Task: estimate the hybrid DFT (HSE06) result for Au2In2BiSb (space group R3m).
Answer: formation enthalpy -0.09 eV atom⁻¹

Q: What does DFT (PBEsol) give for tetragonal TaAu3 (space group P4/mmm)?
A: The formation enthalpy is -0.10 eV atom⁻¹.

Task: estimate the DFT (PBEsol) result for tetragonal ordered Ge0.75Si0.25 (space group P-4m2).
Answer: formation enthalpy 0.01 eV atom⁻¹

Task: estimate the hybrid DFT (HSE06) result for Mg2Sn2Se3Te (space group Cm).
Answer: formation enthalpy -0.77 eV atom⁻¹

Task: estimate the optB88-vdW result for trigonal ZrPt2Se4Te2 (space group P-3m1) (remark: doubtful: it includes the strain energy of another functional's geometry).
Answer: formation enthalpy -0.69 eV atom⁻¹

Task: estimate the DFT (r2SCAN) result for tetragonal SrHfPt (space group P4/nmm).
Answer: formation enthalpy -0.80 eV atom⁻¹

Q: What does SevenNet-0 (machine-learned potential) give for cubic Sr3PbO4 (space group Pm-3m)?
A: The formation enthalpy is -2.32 eV atom⁻¹.

Q: What does BLYP give for hexagonal Nb2RuN (space group P-6m2)?
A: The formation enthalpy is -0.52 eV atom⁻¹.

Task: estimate the r²SCAN+rVV10 result for tetragonal ordered HfSi0.75Ge0.25S (space group I-42m).
Answer: formation enthalpy -1.33 eV atom⁻¹

Task: estimate the DFT (r2SCAN) result for trigonal ordered Cd0.125Zn0.875S0.75Se0.25 (space group P3m1).
Answer: formation enthalpy -0.92 eV atom⁻¹

Q: What does LAK give for tetragonal TiV2Ir (space group P42/mmc)?
A: The formation enthalpy is -0.61 eV atom⁻¹.

Q: What does DFT (r2SCAN) give for tetragonal Ti2Pt2InSb (space group I-42d)?
A: The formation enthalpy is -0.89 eV atom⁻¹.

Task: estimate the SevenNet-l3i5 (machine-learned potential) result for cubic indium oxide.
Answer: formation enthalpy -1.59 eV atom⁻¹
Experiment gives it a formation enthalpy of -930.9 kJ/mol (298 K).

Q: What does DFT (r2SCAN) give for orthorhombic Ba2Mn4Pb3Ge (space group Amm2) (remark: not the ground state)?
A: The formation enthalpy is -0.34 eV atom⁻¹.

Task: estimate the hybrid DFT (HSE06) result for orthorhombic WTi3N4 (space group Pmm2) (remark: doubtful: it includes the strain energy of another functional's geometry).
Answer: formation enthalpy -1.35 eV atom⁻¹

Task: estimate the DFT (r2SCAN) result for orthorhombic ordered Cs0.5Na0.5S (space group Imm2).
Answer: formation enthalpy -0.97 eV atom⁻¹